First-principles data

Compound	Space group	System	Method	Remark	Result
missing O atom near the interface of Al2O3 with 4H-SiC(0001)	-	5.3 Å into the amorphous Al2O3 from interface 2, the C face, (000-1), of 4H-SiC against Al2O3, at a site bonded to 3 Al, Fermi level at the VBM of 4H-SiC, against O2 molecules	DFT-HSE06	one site in one model; not converged with the cell's size; not checked against measurements	formation energy (q = 0) 6.47 eV
I-covered Ti(0001) (0.8 I atoms per nm² on the terrace)	-	etch step *TiI + *I → TiI2(g) (the Ti is an adatom, and takes I from the terrace), A = 1.19 nm² per surface cell	r²SCAN+rVV10	not checked against measurements; r2SCAN+rVV10's magnetism here may be an artefact; the open-shell product is less sure; the saddle may be that of another motion	Ea,overall (largest rise from any state to a later one, incl. desorption) 5.09 eV
initially bare amorphous Al2O3 surface at an adsorbed HCl coverage of 2.7 nm⁻²	-	A = 1.11 nm² per surface cell	r²SCAN+rVV10	a rebuilt layer, which a real surface needn't reach; from a provisional projection; one patch of a glass that a learned potential made	Cl-Al ICOHP (avg.), added Cl attached to 1 Al -7.15 eV; ICOBI_avg (Cl–Al) for added Cl with 1 Cl–Al bonds 0.83
the gas-phase reaction Ru(dmbd)(CO)3 → Ru(CO)3 + dmbd	-	dmbd: 2,3-dimethylbutadiene	PBE0-D3(BJ)	-	shortest Ru-C distance to the leaving ligand in the reactant 2.183 angstrom; longest Ru-C contact to the leaving ligand before dissociation, in the reactant 2.199 angstrom; summed Wiberg-Mayer bond order to the departing ligand 1.48; q_Bader(LG), reactant (LG = leaving group) -0.27 e; bond snapping energy (electronic, unrelaxed fragments) 547 kJ mol⁻¹
clean Ru(0001) surface	-	C atom (bonded to 3 H and Si; C-Si 1.89 Å) of intact adsorbed SiHMe3, coverage 0.99 × 10¹⁴ cm⁻²	RPBE ΔSCF on r²SCAN+rVV10 geometries	its lab check passed, but had no case like this; at best metastable, as a reacted form is lower	carbon 1s electron binding energy below the Fermi level after calibration against a single experimental peak 283.52 eV
α-cristobalite SiO2(101) with 4.9 single silanols per nm²	-	C atom (in C12H15Hf; bonded to H, 2 C and Hf; one of 8 alike) of the adsorbed product of the step O-Hf(MeCp)2(OMe)* → O-HfH(MeCp)2* + H2C=O (earlier: Hf(MeCp)2Me(OMe) binds at O-H and loses Me as CH4), coverage 0.61 per nm²	r²SCAN on r²SCAN+rVV10 geometries	the product may have lower forms	Q_Bader of C (ground state) -0.04 e; net Bader charge of the core-ionized carbon atom, core-hole charge included -1.27 e; change in adsorbate Bader electron population from the ground state to the core-hole state (overestimates electron transfer) 0.09; difference between the highest and lowest initial-state C 1s shifts of like atoms 0.35 eV
Al_Hf–V_O pair at the 180° domain wall lying in the (010) plane of the polar o-phase (Pca2₁) of Hf0.5Zr0.5O2	-	wall retaining the tetragonal pattern and polar-layer alignment, layer-by-layer cation order along [001], q = +1, defect at reduced coordinates (0, 0, 0) and (-0.25, -0.25, 0.25) of the nonpolar parent structure, 3-fold oxygen site, 53 Å² of wall per defect	r²SCAN on r²SCAN+rVV10 geometries	not checked against measurements; the wall slides freely from some places; uncorrected for its images' field, which can attract the wall	domain-wall binding energy of the defect (positive = bound) 1.083 eV
gas-phase ion-pair formation e⁻ + BH(NEtMe) → B(NEtMe)⁺ + H⁻ + e⁻	-	-	ωB97M-V//ωB97X-D3(BJ)	not checked against measurements	0 K thermochemical threshold energy 10.20 eV
H-covered Ge(111)	-	reaction SiH3(g) + H* → SiH4(g) (abstraction by a radical) at a surface Ge atom, 1.25 nm² cell	rev-vdW-DF2//r²SCAN+rVV10	not checked against measurements; its electronic state is in doubt	reaction energy to the adsorbed product state, referenced to the separated reactants, before desorption -1.10 eV; desorption energy of the gas-phase product 0.15 eV
bare (-111) surface of monoclinic HfO2	-	N atom (bonded to 2 C and Hf, and to Hf of the surface; N-C 1.47 Å, N-Hf 2.28 Å, N-surface Hf 2.29 Å) of intact adsorbed HfCp(NMe2)3, coverage 0.76 × 10¹⁴ cm⁻²	HSE06 ΔSCF on r²SCAN+rVV10 geometries	its lab check passed, but had no case like this	binding energy Eb of the nitrogen 1s level with respect to the vacuum level of the surface without adsorbates (calibrated to one measured line) 403.00 eV
parallel-stacked WS2-on-MoS2 heterobilayer in the AbA BcB configuration	-	sites lettered from the bottom, anions in capitals, strained to a common lattice, doped by two symmetric gates, carriers at 300 K, atoms held fixed, steps are vacuum above minus below, each extrapolated to the plane midway between the outermost atoms	rev-vdW-DF2	the same calculation in r2SCAN+rVV10 missed its lab check	potential step at a hole density of 3×10¹³ cm⁻² 28.7 mV; potential step at a hole density of 1×10¹³ cm⁻² -5.4 mV; potential step at a hole density of 0.3×10¹³ cm⁻² -19.5 mV; potential step at charge neutrality -26.0 mV; potential jump when doped with 0.3×10¹³ e⁻/cm² -1.3 mV; potential jump when doped with 1×10¹³ e⁻/cm² 50.5 mV
F solutes at the symmetric Σ3 (111)[1-10] tilt boundary in bcc Mo	-	interstitial impurity, 2.91 impurity atoms per nm²	LAK + Landauer transport	the same calculation in r2SCAN missed its lab check on pure metals' clean boundaries; may not be converged	solute-induced increase in specific grain boundary resistance 0.095 fΩ m²; specific resistance 0.902 fΩ m²; average electron reflection coefficient 51.2 %; Landauer conductance per unit area 0.5675 ×10¹⁵ S/m²
NiAl	Pm-3m, No. 221	freestanding [110]-oriented nanowire, 0.94 nm in diameter,, 24-atom Al12Ni12 repeat unit	PBEsol on rescaled r²SCAN geometries	this method missed its lab check on elements' work functions	work function 4.38 eV
e + CF3CH2OH → F + CF2CH2OH+ + 2e (dissociative ionization, gas phase)	-	parent molecule: 2,2,2-trifluoroethanol	PBE0-D3(BJ)//ωB97X-D3(BJ)	-	0 K thermochemical threshold energy 13.13 eV
tetragonal P42/nmc Hf0.5Zr0.5O2 with La substituting 18.8% of the cation sites and charge-compensating vacancies on 4.69% of the O sites	-	zero external stress, random alloy modelled by one Hf13Zr13La6O61 SQS	r²SCAN+rVV10	not checked against measurements; the tetragonal cell is distorted, and is tetragonal only on average; nearer to cubic than to tetragonal	pseudocubic short-axis length 5.188 angstrom; second-longest pseudocubic lattice parameter 5.193 angstrom; long-axis lattice parameter of the pseudocubic cell 5.204 angstrom
clean c-TaN(100) with a distorted structure	-	C atom (in CO; bonded to O, and to N of the surface) of reacted CO (turned into CNO (with N from the slab, on Ta)), coverage 0.65 × 10¹⁴ cm⁻²	r²SCAN ΔSCF on r²SCAN+rVV10 geometries	not checked against measurements; the thin slab distorts; the surface is metastable, as it has a lower form; includes a rearrangement of the slab; the slab is probably too thin, so it may be 0.4 eV off; other products may be lower	C 1s CLS vs. O-bonded C in gas-phase CO (WF of the adsorbate-free surface added) -5.35 eV; initial-state C 1s chemical shift referenced to O-bonded C in the free CO molecule, after adding the surface's pre-adsorption work function 0.03 eV; C 1s final-state shift (screening part only) vs. O-bonded C in CO(g), after adding the adsorbate-free surface work function -5.38 eV
wurtzite AlN	P63mc	Ge on Al's site, charge +1, atom: N with 1 Ge at 1.87 Å and 3 Al at 1.92 to 1.94 Å, 1.9 Å from the defect	PBEsol ΔSCF on r²SCAN geometries	such values missed their lab check	N 1s core-level binding energy shift from the defect-free crystal 1.19 eV
interstitial O in amorphous In-Ga-Zn oxide (In:Ga:Zn = 3:2:1)	-	at a site where it rests at charge 0 as a peroxide ion, with O bonded to In at 2.11 Å, In at 2.34 Å, In at 2.56 Å, and O bonded to In at 2.17 Å, In at 2.26 Å, In at 2.31 Å, Fermi level at the conduction band minimum, against ½O2	HSE06 (relaxed in HSE06)	a learned potential made the glass; not checked against measurements, and a related check on crystals missed; one site in one model	defect formation energy, q = 0 1.10 eV
TiSi	Pnma, No. 62	-	DFT-r2SCAN	not checked against measurements	bulk ballistic conductance per unit area along [001] at 300 K 0.232 ×10¹⁵ S/m²
bare monoclinic ZrO2(-111)	-	surface O atom (bonded to 2 Zr, and to Si of the adsorbate; 0.1 Å above the adsorbate-free surface's top heavy atom) beside reacted SiHMe3 (split into C3H9Si (on O) and H (on Zr)), coverage 0.75 per nm²	PBEsol ΔSCF on r²SCAN+rVV10 geometries	its lab check passed, but had no case like this; other products may be lower	binding energy Eb of the oxygen 1s level with respect to the vacuum level of the surface without adsorbates (calibrated to one measured line) 536.15 eV; ΔBE(O 1s) vs. the substrate peak 0.81 eV
isolated neutral Al–Pd diatomic system	-	lowest-lying state found, measured from the free-atom dissociation limit	scalar-relativistic PBE0	not checked against measurements	interatomic potential at 1.1 Å 59.33 eV; interatomic potential at 1.2 Å 35.99 eV; interatomic potential at 1.3 Å 21.51 eV; interatomic potential at 1.4 Å 12.42 eV; interatomic potential at 1.5 Å 6.634 eV; interatomic potential at 1.6 Å 2.921 eV
the gas-phase reaction SeHF → Se + HF	-	-	ωB97M(2)//PBE0-D3(BJ)	not checked against measurements; the products need a change of spin	enthalpy of activation at 298 K (one step) 205.0 kJ mol⁻¹
stepped silicon (001)-(2×1) surface, rebonded SB edge structure, all other surface sites capped by H	-	reaction SiHCl3(g) → SiHCl2* + Cl* (dissociative adsorption; SiHCl2 goes to the Ge atom and Cl to the Si atom) at two neighbouring rebonded atoms at a step's foot (bare Si and bare Ge), lateral cell area of 4.73 nm²	transition-state theory on HSE06-D3(BJ)//r²SCAN+rVV10	r2SCAN+rVV10 missed its lab check on barriers	base-10 logarithm of the rate constant (s⁻¹) at 800 °C, with the adsorbed state as the initial state 11.0; base-10 logarithm of the rate constant (s⁻¹) at 1000 °C, with the adsorbed state as the initial state 11.1
polar orthorhombic (Pca21) Hf0.5Zr0.5O2 with Sr on 6.25% of the cation sites and compensating vacancies on 3.12% of the O sites	-	unstressed, one Hf15Zr15Sr2O62 special quasi-random structure, single-domain, long axis labelled 1, positive 3 along the polarization relative to the fluorite parent phase	DFT (LDA)	not checked against measurements	piezoelectric tensor component e33 -1.59 C m⁻²; piezoelectric tensor component e31 -0.82 C m⁻²; piezoelectric tensor component e32 -1.73 C m⁻²; piezoelectric tensor component e15 -0.14 C m⁻²; piezoelectric tensor component e24 0.60 C m⁻²
the gas-phase ion-pair formation e⁻ + AlF(OH)2 → AlF(OH)⁺ + OH⁻ + e⁻	-	-	r²SCAN-D4//ωB97X-D3(BJ)	not checked against measurements	0 K thermochemical threshold energy 11.73 eV
one Rh atom on free-standing pristine graphene, at 4% biaxial tension	-	-	RPBE on r²SCAN+rVV10 geometries	the same calculation in r2SCAN+rVV10 missed its lab check	E_sheet + E_free atom − E_sheet+atom at the most stable site 1.32 eV; energy at the top of the pass-through barrier, relative to the atom far from the sheet 5.91 eV
(0001)-oriented wurtzite AlN between short-circuited (110)-oriented VN electrodes	-	tFE = 8 cation layers, VN (rock salt) strained to the FE, abrupt interfaces, single domain	r²SCAN+rVV10	not checked against measurements; the electrode is strained by up to 7.3%; an electrode reconstructed	out-of-plane zero-field polarization of the structure at the film center, relative to the layered hexagonal phase 133.8 μC cm⁻²; electric displacement D at the film center 132.6 μC cm⁻²; mid-film strain along the film normal, referenced to bulk with identical in-plane lattice constants -0.1 %
H atom transfer from adsorbed SiHCl3 to the Si-terminated Mo5Si3(110) surface, leaving SiCl3*	-	-	RPBE//rev-vdW-DF2	the saddle is mainly another motion than the bond's breaking; the reactant is unbound in this method, so this means little	activation energy from the adsorbed reactant 0.22 eV
layer of N adatoms on Si-terminated ZrSi2(021) (lattice parameters c < a < b)	-	lateral cell area: 0.92 nm²	rev-vdW-DF2	not checked against measurements; the surface itself rearranges; lies above a mixture of thinner and denser layers in rev-vdW-DF2; may be far too high, as forms that rebuild the surface were set aside	mean formation energy per adsorbate at 13.1 per nm², against N2(g) -0.98 eV
BeO	P63mc	slip by 1/3[-12-10] on (10-10), between atomic planes 1.55 Å apart, under 2% compressive biaxial strain in the plane	DFT-r2SCAN	not checked against measurements	γus (normal and lateral relaxation) 2482 mJ/m²; normalized displacement at the GSFE curve maximum, with sideways relaxation also allowed 0.5
diamond cubic Si	-	Al(Si)-Ni(i) complex, charge 0, spin 1/2, about Cs symmetry, nucleus: Si with 1 Ni at 2.32 Å and 4 Si at 2.35 to 2.45 Å, 2.32 Å from the atom with the most spin	r²SCAN on HSE06 geometries	-	∫(ρ↑ − ρ↓) dV over the atom's Voronoi cell 0.064 electrons
the gas-phase dissociative electron attachment e⁻ + Mg(OH)(OEt) → Mg(OEt) + OH⁻	-	-	B2GP-PLYP-D3(BJ)//ωB97X-D3(BJ)	not checked against measurements	0 K thermochemical threshold energy 2.86 eV